DFT results

Formula; Symmetry; Case; Functional; Result
Cd5Sn3Se8; R-3m; -; DFT-r2SCAN; density of states N(E) averaged over approximately EF ± 0.4 eV 0.141 states/eV per atom
AgCuTeO(100); P4/nmm; 3.8-Å-thick slab; DFT-r2SCAN; E_vac − EF 5.09 eV
C15b Laves phase MgCu4Sn; -; point defect Pb_{Sn}, sublattice concentration 1/4; DFT-r2SCAN; ΔE_sub 0.59 eV
Ti2N2S; P63/mmc; point defect As_{S}, sublattice concentration 1/6; DFT (LDA); density of states N(E) averaged over approximately EF ± 0.4 eV 0.161 states/eV per atom